First-principles data

According to PBEsol at r²SCAN's lattice, Si$_{\mathrm{Ga}}$ in InGaZnO$_{4}$ in P2/m, #10 (Ga and Zn ordered in rows, charge +1, Cs symmetry, local vibrational mode: the highest of 4, mainly a stretch of O-Si) (remark: its lab check passed, but had no case like this) has an ω$_{harm}$ of 860 cm-1.
According to CCSD(T)//ωB97X-D3(BJ), free-electron attachment to gas-phase Sn(O$_{2}$CH) producing the atomic tin anion and neutral O$_{2}$CH (remark: not checked against measurements) has a thermodynamic threshold energy at 0 K of 2.97 eV.
At the r²SCAN on r²SCAN+rVV10 geometries level, one Ar atom in HfSiO$_{4}$ in non-crystalline form (at one cell's lowest site, centred 3.32 Å from the nearest atom of the undisturbed glass, closest contact Ar to O 3.37 Å) (remark: not checked against measurements; a learned potential made the glass) shows an insertion energy (from the gas phase, negative when bound) of -0.10 eV.
At the HSE06 on r²SCAN geometries level, a Ga atom (bonded to 4 O; 3.52 Å from the defect) at an O vacancy (charge +2; the missing O was bonded to 1 In and 2 Ga; nearest metals Ga at 2.2 Å, In at 2.3 Å, Ga at 2.4 Å, Ga at 3.4 Å and Zn at 3.5 Å) in amorphous In-Ga-Zn-O (In:Ga:Zn = 2:3:1) (remark: such values missed their lab check; a learned potential made the glass) shows a ⁷¹Ga NMR quadrupolar coupling parameter C_Q of 9.6 MHz.
At the r2SCAN level, an O atom (bonded to 4 Zn; 3.90 Å from the defect) at an O vacancy (charge +2; the missing O was bonded to 4 Zn; nearest metals Zn at 2.1 Å, Zn at 2.3 Å, Zn at 2.3 Å, Zn at 2.4 Å and Zn at 2.9 Å) in amorphous Ga-Zn mixed oxide with a molar Ga-to-Zn ratio of 1:5 (remark: not checked against measurements; a learned potential made the glass; without the cell's charged background, about 0.2 eV higher per unit of positive charge; with the core hole its sign may differ) shows an initial-state O 1s core-level shift (CLS) from the mean O binding energy in the defect-free film of -0.15 eV and an initial-state oxygen 1s core-electron binding energy minus that of the same atom without the defect of -0.03 eV.
According to HSE06, B$_{\mathrm{O}}$ in HfZrO$_{4}$ in Cmmm, #65 (on the 4j site with 2 Hf + 1 Zr neighbours at a mean 2.10 Å) (remark: a further charge may be stable) has an upper limit of the stable charge-state range of 5 e and a lowest stable net charge of -3 e.
According to scalar-relativistic PBE0, a free pair of neutral zinc and osmium atoms (lowest electronic state found, relative to the separate atoms) (remark: not checked against measurements) has a two-body interaction energy at 0.35 Å separation of 7950.1 eV, a two-body interaction energy at 0.4 Å separation of 5381.3 eV, a two-body interaction energy at 0.45 Å separation of 3775.2 eV, a two-body interaction energy at 0.5 Å separation of 2714.0 eV, a two-body interaction energy at 0.6 Å separation of 1434.6 eV and a two-body interaction energy at 0.7 Å separation of 779.1 eV.
According to HSE06 on r²SCAN geometries, Nb-doped ZnO (P63mc, 6.25% of Zn sites substituted, 2.6×10²¹ cm⁻³) (periodic array of neutral dopants, at the undoped r2SCAN lattice, no spin-orbit coupling) (remark: not checked against measurements; the Fermi level is uncertain) has an ε$_{F}$ − ε$_{c}$ of 1.765 eV.
According to r2SCAN, P$_{\mathrm{O}}$ in monoclinic HfO$_{2}$ in P2$_{1}$/c, #14 (on the O site with 3 Hf neighbours at a mean 2.08 Å, net spin 0 μB at charge +3 and 1 μB at charge +2, in a metastable form at charge +3) (remark: it has rearranged away from the named sites; one charge is never the lowest (negative U)) has a mass-weighted displacement ΔQ between charge states +3 and +2 of 5.39 amu^½ Å and a largest shift in atomic position between the relaxed +3 and +2 charge states of 0.63 Å.
According to ωB97M-V//ωB97X-D3(BJ), the gas-phase dissociation Ge(OEt)4⁺ → Ge(OEt)3 + OEt⁺ (rearranged) (remark: not checked against measurements) has a dissociation energy at 0 K of 1.02 eV.
At the HSE06 on r²SCAN+rVV10 geometries level, Pca2₁ HfO$_{2}$ with 6.25% Be on cation sites, compensated by vacancies on 3.12% of O sites (stress-free, one quasi-random Hf30Be2O62 cell, uniform polarization reversal with oxygen crossing the cation planes, through Pbcm) shows a computed band-gap energy (at the transition state) of 5.19 eV.
According to a collision-limit estimate on r²SCAN-D4//PBE0-D3(BJ) with Lindemann falloff, the gas-phase reaction HF → F + H (remark: not checked against measurements) has a log10 of the upper limit to the rate constant in s⁻¹ at 300 °C in 100 Pa of N$_{2}$ of -43.3.
According to rev-vdW-DF2, the reaction SiH3SiH* → SiH3* + SiH* on Si-terminated NiSi2(111) (remark: this method missed its lab check) has a forward barrier E$_{a}$,fwd, referenced to the adsorbed reactant of 0.31 eV.
According to r2SCAN, an O atom (bonded to 3 In; 3.35 Å from the defect) at interstitial H (charge -1; as H on metal; nearest metals In at 2.0 Å, In at 2.0 Å, In at 2.8 Å, In at 2.9 Å and In at 3.0 Å) in amorphous In-Ga-Zn oxide (In:Ga:Zn = 3:1:1) (remark: not checked against measurements; a learned potential made the glass; usually not the lowest form at this charge; includes a lasting rearrangement of the glass; without the cell's charged background, about 0.2 eV higher per unit of positive charge; with the core hole its sign may differ) has an initial-state O 1s core-level shift (CLS) from the mean O binding energy in the defect-free film of -0.84 eV and an initial-state oxygen 1s core-electron binding energy minus that of the same atom without the defect of -0.02 eV.
At the r2SCAN level, Ir in Fm-3m, #225 (in shear on (001) along [100], other stresses relaxed) shows a shear-induced dilatation at 1.4% shear strain of 0.0 %, a shear-induced dilatation at 3.5% shear strain of 0.1 %, a shear-induced dilatation at 7% shear strain of 0.5 % and a shear-induced dilatation at 10.5% shear strain of 1.1 %.
According to r2SCAN, wurtzite-phase GaN in which phosphorus occupies 4.17% of the anion positions (stress-free, Ga48P2N46 cell) (remark: the same calculation in r2SCAN+rVV10 missed its lab check) has an ε$_{∞}$ perpendicular to c of 5.61 and a high-frequency relative permittivity ε$_{∞}$ along c of 5.84.